Formula, Symmetry, System, Theory, Remark, Result
wurtzite-derived Zn2PN3, -, "As incorporated on the P sublattice, 1 in 6", DFT (r2SCAN), -, substitution energy 2.8 eV
HfTaAu, #129, "(100) slab, 5.1 Å film", DFT (PBEsol), -, D(E) averaged from about 0.2 eV below to about 0.2 eV above E_F 1.014 states/eV per atom
L12 FePt3, Pm-3m, "Mg substituting for Fe, 1 in 8", TM, not the ground state, D(E) averaged from about 0.4 eV below to about 0.4 eV above E_F 0.892 states/eV per atom; electron spin polarization in an energy window around E_F -27.75 %; total magnetic moment per cell 30.47 μ_B; largest on-site spin moment 3.273 μ_B
AlNbO4 (aluminum niobate), #109, "(100) slab, 9.7 Å film", r2SCAN+D3(BJ), -, surface energy σ 1.3 J/m²
Ca3Al2Ge4, #12, "(110) slab, 7.7 Å film", PET-OMAD-S (machine-learned potential), -, surface energy σ 0.8 J/m²
Sc2BiSe, #160, "neutral vacancy on the Sc sublattice (site 2 of 2), 28-atom cell", DFT (r2SCAN), -, average outward displacement of the defect's nearest neighbors 0.020 Å; largest displacement magnitude among host-lattice atoms 0.076 Å
CsKZnSn, #11, -, TM, -, calculated gap between the highest occupied and lowest unoccupied levels 0.183 eV
Ga3SiCN3, #6, "neutral Si interstitial, 32-atom cell", DSH, -, calculated largest energy gap near the Fermi level 1.815 eV; calculated gap between the highest occupied and lowest unoccupied levels 1.815 eV